DFT results

Calculations on C2N2Se3 (Pnma, #62) (pressurized to 2 GPa) with HSE06+D3(BJ) yield an electron effective mass m* of 0.63 m_0.